formula & system & functional & remark & result \\
\hline
bare Mo(110) & surface Mo atom (bonded to 10 Mo, and to N of the adsorbate; 0.2 Å above the adsorbate-free surface's top heavy atom) beside intact adsorbed HfCp(NMe2)3, coverage 0.89 per nm² & RPBE ΔSCF on r2SCAN+rVV10 geometries & its lab check passed, but had no case like this; partly dissociated, with a bond stretched by over 18% & E$_{B}$(Mo 3d5/2) (E$_{F}$ = 0, calibrated to one experimental line) 227.76 eV; Mo 3d5/2 BE shift from the substrate signal -0.14 eV \\
amorphous SiO$_{2}$ sandwiched between Mo(110) electrodes with 1.8 additional O atoms/nm² & Mo atom (bonded to 1 F at 2.14 Å and 9 Mo at 2.64 to 3.15 Å; bonded to the added F; in the electrode's outer plane) at interstitial F (1.7 Å into the amorphous SiO2 from the electrode's outer plane) in a stack & LAK ΔSCF on r2SCAN geometries & atoms' shifts narrowly missed their lab check; one small model of the interface; the stack has a lower, rebuilt form & Mo 3d5/2 core-electron binding energy (CEBE) from the Fermi level, with one-line calibration to experiment 228.11 eV; shift in the molybdenum 3d binding energy from its average in the interior of the electrode in the structure without the defect -0.01 eV \\
adsorbate-free Ta (110) facet & Mo atom (in F4Mo; bonded to 4 F, and to 2 Ta of the surface) of reacted MoF6 (split into F4Mo (on Ta) and 2 × F (on Ta)), adsorption density 0.81 nm⁻² & RPBE ΔSCF on r2SCAN+rVV10 geometries & its lab check passed, but had no case like this; its calibration, in a metal, may not carry over; other products may be lower; less sure for a transition metal in a compound & E$_{B}$(Mo 3d5/2) (E$_{F}$ = 0, calibrated to one experimental line) 228.20 eV \\
adsorbate-free β-Si$_{3}$N$_{4}$(0001) & Mo atom (in C5MoO5; bonded to 5 C, and to N and Si of the surface) of reacted Mo(CO)6 (split into C5MoO5 (on N and Si) and CO (on N and Si)), adsorption density 0.67 nm⁻² & HSE06 ΔSCF on r2SCAN+rVV10 geometries & its lab check passed, but had no case like this; the surface is metastable, as it has a lower form; its calibration, in a metal, may not carry over; other products may be lower; less sure for a transition metal in a compound & Mo 3d5/2 core ionization energy (relative to the vacuum level of the surface with no adsorbate, calibrated using one experimental peak) 234.19 eV \\